Simulation summary

Compound; System; Method; Remark; Result
bare β-Si3N4(10-10) slab; etch step HBr(g) → Br (on 1 Si) + H (on 1 N) (HBr splitting its H-Br bond, starting over Si and N), 1.32 nm² cell; HSE06-D3(BJ)//r²SCAN+rVV10; the product has a lower form; calculated gap between the highest occupied and lowest unoccupied levels of the thin slab with adsorbed products, including surface states 2.78 eV
H/Si0.5Ge0.5(100)-(2×1) at a coverage of one H on each dimer atom; "etch step (*Ge)2Si(OH)2 + H2O(g) → (*Ge)Si(OH)3 + *GeH (H2O breaking the Si-Ge back bond; once the site has reacted with 1 H2O), at the Si that starts bonded to O at 1.64, O at 1.65, Ge at 2.38 and Ge at 2.39 Å, whose 2.38 Å bond breaks, 1.22 nm² cell"; HSE06-D3(BJ)//r²SCAN+rVV10; "its k-points omit Γ, so the gap may be too wide; one random arrangement of the alloy"; "calculated thin-slab energy gap before the reaction step, taking surface states into account 2.05 eV; vacuum-referenced highest occupied eigenvalue of the slab prior to the step -5.15 eV; vacuum-aligned LUMO level of the starting slab -3.10 eV; calculated Eg of the thin slab at the TS, surface states included 1.68 eV; calculated gap between the highest occupied and lowest unoccupied levels of the thin slab with adsorbed products, including surface states 2.14 eV"
α-cristobalite SiO2(101) at a single-silanol coverage of 4.9 groups/nm²; "etch step (*O)2Si(OH)2 + H2O(g) → (*O)Si(OH)3 + *OH (H2O breaking the Si-O back bond, with a neighbouring group of the surface as the proton's relay; once the site has reacted with 1 H2O), 1.63 nm² cell"; HSE06-D3(BJ)//r²SCAN+rVV10; -; "calculated thin-slab energy gap before the reaction step, taking surface states into account 7.73 eV; vacuum-referenced highest occupied eigenvalue of the slab prior to the step -9.36 eV; vacuum-aligned LUMO level of the starting slab -1.63 eV; calculated Eg of the thin slab at the TS, surface states included 6.87 eV"
Si(100)-(2×1), with one Cl on each dimer atom; "etch step (*O)(*Si)(*SiCl)SiCl + HCl(g) → (*O)(*SiCl)SiCl2 + *SiH (HCl breaking the Si-Si back bond; O inserted in one of its back bonds), 1.18 nm² cell"; HSE06-D3(BJ)//r²SCAN+rVV10; its k-points omit Γ, so the gap may be too wide; "calculated thin-slab energy gap before the reaction step, taking surface states into account 2.16 eV; vacuum-referenced highest occupied eigenvalue of the slab prior to the step -6.61 eV; vacuum-aligned LUMO level of the starting slab -4.45 eV; calculated Eg of the thin slab at the TS, surface states included 1.91 eV; calculated gap between the highest occupied and lowest unoccupied levels of the thin slab with adsorbed products, including surface states 2.17 eV"